DFT results

Compound & Space group & Method & Remark & ΔE_mix vs. I4/m Cu4Si and I4/m Cu4Sn [meV atom⁻¹] \\
\hline
ordered Cu4Sn0.5Si0.5 & P4/m & DFT (LDA) & doubtful: it includes the strain energy of another functional's geometry & 5.643 \\